Calculated properties

amorphous InGaZnO4 (a-InGaZnO4), In atom (bonded to 5 O; 3.88 Å from the defect) at an O vacancy holding one H (charge +1; as H on metal; the missing O was bonded to 2 In and 1 Zn; nearest metals In at 2.0 Å, In at 2.2 Å, Zn at 2.6 Å, Ga at 3.4 Å and Ga at 3.6 Å) by HSE06 on r2SCAN geometries (remark: such values missed their lab check, which had only other elements; a learned potential made the glass; includes a lasting rearrangement of the glass) => ¹¹⁵In NQCC (C_Q) 205 MHz